wurtzite CuCl (P63mc), (10-10) surface, 13.2 Å film by BLYP → electron affinity 4.05 eV
C (carbon) (Fd$\bar{3}$m), (111) surface plane, 10.3 Å film, hydrogen-capped by GGA-PBEsol → surface energy relative to the bulk and H2 molecules -0.923 J/m²